- tetragonal AgCl2Na in P4/mmm, no. 123, S substituting for Cl (SCl) (next to 4 Ag and 2 Na), 1 in 16: PBE (remark: doubtful: it includes the strain energy of another functional's geometry) substitution energy 1.6 eV
- (11-20) rhombohedral AgAl surface in R-3m, no. 166, 8.8 Å film: PBEsol mean distance to the nearest neighbour 2.719 Å, distance between the film's outermost nuclei 7.222 Å, shortest distance between two atoms 2.688 Å
- (11-20) rhombohedral ordered AlP0.5As0.5 surface in R3m, no. 160, 4.0 Å film: PBE electron affinity 3.7 eV
- orthorhombic NbRu3Ti2 in Cmmm, no. 65: MS2 (remark: doubtful: it includes the strain energy of another functional's geometry) formation energy -0.6 eV per atom
- hexagonal germanium (Ge) in P63/mmc, no. 194, (10-11) face, 9.3 Å film: PBEsol surface energy 0.5 J/m² [lab value: Ge (Fd-3m): surface energy 1.06 J/m² ({111} implied)]
- (110) tetragonal ordered Ge0.5Si0.5O2 surface in I41md, no. 109, 6.5 Å film: PBE calculated band gap 2.9 eV
- 3R-moly disulfide in R3m, no. 160, sheet, 2 layers: rSCAN hole mass (harmonic mean over directions) 1.044 m_e
- AlAuGa, (110) film, about 11 Å thick, with In for the outermost Al: r²SCAN+rVV10 work function 4.4 eV
- orthorhombic ordered AgInTe0.5Se1.5 in Fmm2, no. 42: MACE-MPA-0 (machine-learned potential) transverse speed of sound in a polycrystal 1.439 km/s, elastic Debye temperature 154.5 K
- GeSn2SiO8 in P2/m: PBEsol bulk modulus 225 GPa
- 2H β-gallium monoselenide, sheet, 3 layers: PBE+D3(BJ) cleavage energy 0.3 J/m²
- orthorhombic silicon(IV) oxide (SiO2) in Pna21, no. 33, (010) face, 14.2 Å film: PBE ionization potential 8.1 eV [lab value: SiO2 (amorphous): ionisation energy 9.4 eV]